Computed values

Ti6MoAlC4 (P-6m2) by DFT-HSE06 => V/N 12.4 A^3/atom
Sr2Ru4Ge2AsP (Amm2), +1% biaxial strain in the (100) plane by HSEsol+SOC => V/N 18.4 A^3/atom
B3P2Sb (P3m1) by PET-OMat-S (machine-learned potential) => V/N 13.9 A^3/atom
Al2SnSe (I-42d), +2% biaxial strain in the (110) plane by PET-MAD-S 1.6 (machine-learned potential) => V/N 27.5 A^3/atom
Ca2PF (Pmmn) by r2SCAN+D3(BJ) => V/N 20.8 A^3/atom
CsRbSbF5 (Amm2), +0.8% biaxial strain in the (100) plane by PET-MAD-S 1.6+D3(BJ) (machine-learned potential) => V/N 19.8 A^3/atom
ZnIn2SnSb4 (I-42m) by DFT-PBEsol => V/N 32.8 A^3/atom
Pt6AgSb (Fm-3m) by DFT-r2SCAN => V/N 16.1 A^3/atom